Simulation summary

Within MACE-MPA-0 (machine-learned potential), CaB2HfO6 (R-3c) is found to have a volume per atom of 11.7 Å^3/atom.
intermetallic Ti4AuCu (P4/mmm) was studied in PET-OMat-S (machine-learned potential) (remark: without LO-TO splitting), where its highest-frequency Γ mode without LO–TO splitting equals 295 cm⁻¹.
In4BP5 (I-4m2) (lattice fixed to that of Ga4BP5) was studied in r2SCAN, where its density of states N(E) averaged over approximately E_F ± 0.2 eV equals 0.031 states/eV per atom.
WOF3 (Cmcm) (biaxially strained by +1.6% in the (100) plane) was studied in r²SCAN+rVV10, where its out-of-plane strain normal to (100) equals -0.497 %.
Within PET-OMAD-S (machine-learned potential), the titanium zinc telluride Ti6ZnTe2 (P-62m) (remark: without LO-TO splitting) is found to have a highest-frequency Γ mode without LO–TO splitting of 311 cm⁻¹.
Within HSE06, intermetallic La5Ag (P4/mmm) is found to have an elastic constant C33 of 28.76 GPa, an elastic constant C44 of 21.41 GPa, a Poisson's ratio (Voigt–Reuss–Hill average) of 0.280, a speed of sound (longitudinal, polycrystalline) of 2.616 km s⁻¹, a speed of sound (shear waves, polycrystal) of 1.447 km s⁻¹ and a Debye temperature (elastic) of 146.6 K.
Within PBEsol, the strontium magnesium platinum silicide SrMgPt2Si2 (P-3m1) is found to have a heat of formation of -0.86 eV per atom.
Within OFR2, the lead oxide PbO2 (Pnma) is found to have a density of states N(E) averaged over approximately E_F ± 0.4 eV of 0.584 states/eV per atom.
Within vdW-DF-cx, Li4HCl2Br (P2/m) is found to have a volume per atom of 16.4 Å^3/atom.
the strontium indium fluoride SrInF5 (P-1) was studied in GW (G0W0 from HSE06), where its calculated bandgap energy equals 8.02 eV.
the hafnium zirconium vanadium silicide HfZrV2Si2 (I4mm) (lattice fixed to that of HfZrNb2Si2) was studied in HSE06, where its density of states N(E) averaged over approximately E_F ± 0.2 eV equals 0.413 states/eV per atom.
Sc2Se3 (C2/c) was studied in r2SCAN, where its mean Se-site bond distance (CN = 4) equals 2.704 Å.
Within PBEsol, the beryllium mercury zinc sulfide BeHgZnS3 (Imm2) is found to have a calculated minimum direct band gap of 1.293 eV.
intermetallic MgCd2Pd3Zn2 (Immm) was studied in PBEsol, where its heat of formation equals -0.43 eV per atom.
Al5PBi2Sb2 (R3m) (biaxially strained by -0.8% in the (0001) plane) was studied in LDA, where its strain-induced change in total energy equals 1.341 meV atom⁻¹ and its direction-averaged in-plane stress σ_ip (positive for tension) equals -0.946 GPa.
Within LDA, PtS (P42/mmc) is found to have a calculated minimum direct band gap of 0.383 eV. In the lab, it shows an optical gap of 0.8 eV (tetragonal, B17, polycrystal).